Calculated properties

compound  symmetry  case  theory  remark  principal ⁶⁹Ga hyperfine value (smallest in size) [MHz]  principal ⁶⁹Ga hyperfine value (middle in size) [MHz]  principal ⁶⁹Ga hyperfine value (largest in size) [MHz]
wurtzite GaN  P63mc  Re on Ga's site, charge +3, spin 1/2, about Cs symmetry, nucleus: Ga with 4 N at 1.91 to 2.05 Å, 3.28 Å from the atom with the most spin, mean of 4 alike  HSE06  the isotropic part lacks core polarization  46.4  46.8  64.2
β-Ga2O3  -  zinc–tin complex (Zn_Ga–Sn_Ga), charge +1, spin 1/2, on the Ga site with 4 O at a mean 1.84 Å and the Ga site with 6 O at a mean 2.00 Å, about Cs symmetry, nucleus: Ga with 4 O at 1.83 to 1.87 Å, 4.44 Å from the atom with the most spin, mean of 2 alike  HSE06  the isotropic part lacks core polarization  -1.81  -3.94  -4.23